| formula | space group | system | measured | method | formation energy [eV/atom] |
|---|---|---|---|---|---|
| PrSi2 | I4_1/amd | - | PrSi2 (phase not stated): formation enthalpy = -184.5 kJ/mol | DFT-PBE | -0.59 |
| Ta3Nb2ReRu4 | R-3m | - | - | DFT-PBE | -0.29 |
| Co2FeMn | P4/mmm | - | - | DFT-r2SCAN | -0.20 |
| TaZrN3 | Cmcm | - | - | DFT-r2SCAN | -1.52 |
| CoLi2Ge | F-43m | no spin | - | DFT-r2SCAN | -0.13 |
| Na2CrSiO4 | P4/nmm | - | - | r2SCAN+U | -2.32 |
| LiNi2Sn | Fm-3m | - | - | DFT-PBE | -0.27 |
| CuAsF6 | R-3m | - | - | DFT-r2SCAN | -1.93 |